Computed values

LiCd2BrCl4 in P3m1
functional: r²SCAN+D4
formation energy per atom: -1.49 eV per atom

CaC in C2/m
functional: r²SCAN
total magnetic moment per atom: 0.00 μB per atom

LiPd2Cd in P4/mmm, #123
functional: r²SCAN
density ρ: 8.92 g/cc
formation energy with respect to competing phases: 6 meV atom⁻¹
cohesive energy: 3.17 eV per atom
D(EF): 0.27 per eV per atom

CsAsO2 (cesium metaarsenite) in P-4, #81
functional: r²SCAN
computed band gap Eg: 3.72 eV

hexagonal molybdenum ditelluride
functional: DD-r²SCANH with spin-orbit coupling
DD-r2SCANH minimum direct gap minus fundamental gap: 0.07 eV

TiCuSb in F-43m, #216
functional: r²SCAN+rVV10
density ρ: 6.95 g/cc
formation energy with respect to competing phases: 256 meV atom⁻¹
cohesive energy: 4.08 eV per atom
D(EF): 0.82 per eV per atom

Y2AsO4(N3) in P-1, #2
functional: r²SCAN+rVV10
static dielectric constant κ: 10.2

Li7(CN2)3(N3) in P-1, #2
functional: r²SCAN
formation energy per atom: -0.62 eV per atom

TaSe2Cl2 in C2/m
functional: r²SCAN+rVV10
electron band mass: 0.55 m_e

NaCdSb in Pnma, #62
functional: HSE06+D3
total magnetic moment per atom: 0.00 μB per atom

Si2B3O4N3 in C2, #5, spin polarisation off
functional: r²SCAN
V/N: 11.1 Å³ per atom

Ba3Au2Bi2 in R3m, #160
functional: r²SCAN+rVV10
V/N: 37.0 Å³ per atom